{"formula": "Cu2SiSeS2", "sg": "No. 44", "xc": "r2SCAN", "magnetic moment [μB per atom]": 0.00}
{"formula": "InGeSb", "sg": "No. 60", "xc": "r²SCAN+rVV10", "magnetic moment [μB per atom]": 0.00}
{"formula": "scandium ruthenium molybdenum oxide ScRuMoO6", "sg": "No. 35", "xc": "r2SCAN", "remark": "the magnetic order is undecided", "magnetic moment [μB per atom]": 0.12}
{"formula": "niobium nitride Nb3N2", "sg": "No. 12", "xc": "PBEsol", "magnetic moment [μB per atom]": 0.00}
{"formula": "Y2BeSi2", "sg": "C2/m", "xc": "r2SCAN", "magnetic moment [μB per atom]": 0.16}
{"formula": "YNiBO4", "sg": "P21/m", "xc": "r²SCAN+U", "magnetic moment [μB per atom]": 0.00}
{"formula": "calcium gallium arsenide CaGa4As4", "sg": "No. 164", "xc": "r²SCAN+rVV10", "magnetic moment [μB per atom]": 0.00}
{"formula": "Zn2TiTe4", "sg": "P3", "xc": "r²SCAN+rVV10", "remark": "the magnetic order is undecided", "magnetic moment [μB per atom]": 0.00}
{"formula": "Nb-Cr-In compound Nb3Cr2In", "sg": "No. 2", "xc": "r2SCAN", "magnetic moment [μB per atom]": 0.00}
{"formula": "Ca3MnAsF5", "sg": "P-3m1", "xc": "r²SCAN+U", "magnetic moment [μB per atom]": 0.00}
{"formula": "scandium beryllium boride ScBe2B12", "sg": "No. 225", "xc": "r2SCAN", "magnetic moment [μB per atom]": 0.00}
{"formula": "Ni3SnTe4", "sg": "P63/mmc", "xc": "r²SCAN+rVV10", "magnetic moment [μB per atom]": 0.00}